Calculated properties

Calculations on a neutral Ta-on-W antisite (site 1 of 2) in TaW2MoSe8 (Pmm2) (24-atom cell) with PBE+D3(BJ) yield a mean outward shift of the defect site's first shell of neighbours of 0.029 Å and a largest shift of a host atom of 0.056 Å.
Calculations on neutral Al_Ga in Al3GaN4 (No. 221) (periodic cell with 32 atoms) with GGA-PBEsol yield a mean outward shift of the defect site's first shell of neighbours of -0.035 Å and a largest shift of a host atom of 0.035 Å.